Computed values

TaTiVSi6 in #42
functional: HSE06
volume per atom: 13.7 A^3/atom

AuIn2 in #225, +1.5% axial strain along [110] at fixed cross-section
functional: optB88-vdW
remark: without LO-TO splitting
highest phonon wavenumber at q = 0 (without LO–TO splitting): 114 cm-1